DFT results

Task: estimate the PBE result for gamma-trisilicon tetranitride.
Answer: energy relative to the P31c phase 109.8 meV per atom